crystal & symmetry & functional & remark & result \\
\hline
B33 CuZr & - & DFT-r2SCAN & doubtful: it includes the strain energy of another functional's geometry & E − E(Cm) 6.89 meV/atom \\
Mg6CuGa & Amm2 & revTPSS & doubtful: the k-mesh, or the interpolation on it, may be too coarse & DOS within ~0.2 eV of EF 0.289 states/eV per atom \\